{"formula": "LiMn2Si4B24", "sg": "P1", "xc": "DFT-r2SCAN", "shear modulus of elasticity [GPa]": 138, "E-modulus [GPa]": 327}
{"formula": "Ca3Bi2O", "sg": "Cmcm", "xc": "r²SCAN+rVV10", "shear modulus of elasticity [GPa]": 25.9, "E-modulus [GPa]": 65}
{"formula": "CrTiO4", "sg": "I41md", "xc": "r²SCAN+U", "shear modulus of elasticity [GPa]": 115, "E-modulus [GPa]": 297}
{"formula": "beta-MoB2", "sg": "R-3m", "xc": "DFT-r2SCAN", "shear modulus of elasticity [GPa]": 237, "E-modulus [GPa]": 567, "expt.": "MoB2 (phase not stated): Young's modulus = 569 GPa"}
{"formula": "Ti2Mn4SnGe", "sg": "P4/mmm", "xc": "DFT-PBEsol", "shear modulus of elasticity [GPa]": 92, "E-modulus [GPa]": 239}
{"formula": "MoB2O6", "sg": "C2", "xc": "DFT-r2SCAN", "shear modulus of elasticity [GPa]": 21, "E-modulus [GPa]": 50}
{"formula": "HfZrFe4", "sg": "F-43m", "xc": "DFT-r2SCAN", "shear modulus of elasticity [GPa]": 91, "E-modulus [GPa]": 225}
{"formula": "Ni2Fe2O3(TeO3)2", "sg": "P321", "xc": "r²SCAN+U+rVV10", "shear modulus of elasticity [GPa]": 35, "E-modulus [GPa]": 88}
{"formula": "Nb2Fe", "sg": "P-3m1", "xc": "DFT-r2SCAN", "shear modulus of elasticity [GPa]": 40, "E-modulus [GPa]": 110}
{"formula": "Ca3Si4", "sg": "P63/m", "xc": "DFT-r2SCAN", "shear modulus of elasticity [GPa]": 44, "E-modulus [GPa]": 107}
{"formula": "Fe2CoPt", "sg": "P4/mmm", "xc": "DFT-r2SCAN", "shear modulus of elasticity [GPa]": 85, "E-modulus [GPa]": 225}
{"formula": "CrVO4-type AlPO4", "xc": "DFT-r2SCAN", "shear modulus of elasticity [GPa]": 103, "E-modulus [GPa]": 247, "expt.": "AlPO4 (berlinite, P3121): shear modulus = 33 GPa (298 K, isotropic average, constant electric field)"}